Calculated properties

| Formula | Symmetry | System | Method | Remark | Mean electron effective mass [m_e] | expt. |
|---|---|---|---|---|---|---|
| BaSnO2 | P4mm | - | rev-vdW-DF2 | - | 0.46 | - |
| RbLaAu4O8 | I-4 | -3.6% equibiaxial strain in (001) | PBEsol | doubtful: the k-points may have missed a band edge, or a crossing of bands | 1.21 | - |
| Pb2ZrHfO6 | P4mm | - | PBE | - | 0.33 | - |
| ordered In0.25Sc0.75N | C2/m | - | PBEsol | - | 0.48 | - |
| CuAlSiO4 | I212121 | external pressure of 3 GPa | optB88-vdW | - | 0.44 | - |
| LaYNb2O8 | C2 | shear strain of +2.25% between the [001] and [010] directions | optB88-vdW | doubtful | 1.42 | - |
| ordered Hf0.75Zr0.25O2 | P1 | -1.5% equibiaxial strain in (001) | SCAN | doubtful | 1.64 | - |
| Mg2GeSnO6 | Cc | +1.5% (100) biaxial strain, out-of-plane dimension fixed | r2SCAN+D3(BJ) | - | 0.39 | - |
| InAl3P2As2 | Pmm2 | +1.5% equibiaxial strain in (010) | PBE | - | 0.33 | - |
| InGa2AlP4 | Pm | -2% uniaxial strain parallel to [001] | PBE | doubtful | 0.20 | - |
| Sc2AlN3 | P-3m1 | +1.2% uniaxial strain parallel to [0001] | PBEsol | - | 0.31 | - |
| Sc3B5N8 | C2 | - | BLYP | - | 1.06 | - |
| ordered Sn0.5Si0.5O2 | P2 | - | revPBE+D3(BJ) | - | 0.49 | - |
| Pb2HfTiO6 | I4mm | external pressure of 5 GPa | r2SCAN | doubtful | 0.91 | - |
| KNiPS4 | P42/mnm | +3% biaxial strain in the (001) plane | r2SCAN | - | 1.26 | - |
| ZnSe | R3m | +1.5% (0001) biaxial strain, out-of-plane dimension fixed | PBEsol | - | 0.09 | unstrained ZnSe (F-43m): electron mass = 0.16 m_e (zone-centre band edge, estimated for 0 K) |